1. WMn2Si (P4/mmm), Ge substituting for Si, 1 in 8: BLYP computed gap between filled and empty levels 0.000 eV